DFT results

MoPt5 in P-62m / PBEsol / lowest zone-center optical phonon frequency (negative if imaginary): 77.76 cm^-1 / phonon contribution to the basal-plane electrical resistivity at room temperature: 35.93 μΩ-cm / e-ph resistivity at room temperature (I ∥ c): 78.50 μΩ-cm / electron-phonon coupling parameter: 0.549 / electronic MFP λ_e (T = 300 K): 2.376 nm
V4SiC2S in P-6m2 / PET-OMat-S (machine-learned potential) / lowest zone-center optical phonon frequency (negative if imaginary): 123.0 cm^-1
Ca2CuIn in P4/mmm / PET-OMat-S (machine-learned potential) / lowest zone-center optical phonon frequency (negative if imaginary): 82.54 cm^-1
Hf3Sn in Pm-3m, lattice parameters set to Ti3Sn values / HSE06 / lowest zone-center optical phonon frequency (negative if imaginary): 160.4 cm^-1
Ir3PtGa4 in P4/mmm / PBEsol / lowest zone-center optical phonon frequency (negative if imaginary): 27.56 cm^-1
Zr3MoIr2 in Cmmm, lattice parameters set to Ti3MoIr2 values / PBEsol / lowest zone-center optical phonon frequency (negative if imaginary): 110.0 cm^-1
Ag3TaSSe3 in R3m, -2.25% equibiaxial strain in (0001), other strain components zero / PBEsol / lowest zone-center optical phonon frequency (negative if imaginary): 39.32 cm^-1 / one-third of the trace of the high-frequency dielectric tensor: 5.867 / directionally averaged long-wavelength refractive index: 2.422
AuAlI4 in I-4 / r2SCAN / lowest zone-center optical phonon frequency (negative if imaginary): 16.94 cm^-1 / one-third of the trace of the high-frequency dielectric tensor: 4.259 / directionally averaged long-wavelength refractive index: 2.064 / optical birefringence (extraordinary minus ordinary): 0.059